DFT results

crystal & symmetry & theory & wire-grid extinction ratio at 365 nm [dB] & wire-grid transmittance at 365 nm [%] \\
\hline
SmZnSb2 & #20 & Meep, on r²SCAN & 33.8 & 65 \\
Zr2CuGe4 & #63 & Meep, on r²SCAN & 36.3 & 65 \\